Computed values

At the DFT-r2SCAN level, IrPtSn2 (P-3m1) shows a volume of 19.9 Å³/atom.

At the DFT-r2SCAN level, Ni5ZnGa2 (Cmmm, no. 65) shows a reflectance (450 nm) of 49 %, a reflectance (550 nm) of 61 %, a reflectance (633 nm) of 66 % and a reflectance (650 nm) of 67 %.

According to r²SCAN+U, Ba3BiFe2O9 (P-3m1, no. 164) has an electrons per atom (filled shells, Fe 3d) of 5.6, a band centre from the Fermi level (filled shells, Fe 3d) of -6.13 eV, an electrons per atom (filled shells, O 2p) of 5.2 and a band centre from the Fermi level (filled shells, O 2p) of -2.37 eV.

At the DFT-r2SCAN level, RuRh2Ga3 (P-3m1) shows an absorption of a small sphere in water (400 to 700 nm) of 15 μm²/μm³ and an absorption of a small sphere in water (700 to 1350 nm) of 7.9 μm²/μm³.